DFT results

PBEsol ΔSCF on HSE06 geometries run on 4H-SiC with SiO2 films on its polar faces, Si atom (bonded to 4 C at 1.78 to 1.93 Å; 2.3 Å from the defect's centre; 4.4 Å into the 4H-SiC from the interface at the Si face (0001) of 4H-SiC) at a Si vacancy (charge -2; 5.8 Å into the 4H-SiC from the interface at the Si face (0001) of 4H-SiC) in a stack (remark: atoms' shifts narrowly missed their lab check; one small model of the interface; the frozen core made Si's shifts 12% too large in test molecules) finished: Si 2p core-level shift (CLS) referenced to the same atom in the defect-free cell = 0.01 eV, Si 2p ΔBE, initial-state part (with defect minus without, same atom) = 0.13 eV, screening part of the defect-induced Si 2p core-level shift (same atom, with vs. without the defect) = -0.12 eV